According to r²SCAN ΔSCF, a Zn atom (neighbours O at 1.87, 1.96 and 2.06 Å; H at 1.65 Å; nearest metal Ga at 2.76 Å; 1.65 Å from the defect) at an O vacancy holding one H (charge +1; as H on metal; the missing O was bonded to 2 In and 2 Zn; nearest metals Zn at 1.7 Å, In at 2.3 Å, Zn at 2.4 Å, In at 2.8 Å and Zn at 4.3 Å) in InGaZnO₄ in a low-density amorphous state at 5.24 g/cm³ (remark: not checked against measurements; a learned potential made the glass; includes a lasting rearrangement of the glass; without the cell's charged background, about 0.2 eV higher per unit of positive charge) has a zinc 2p core-level binding energy minus its mean value in the film without defects of 0.46 eV.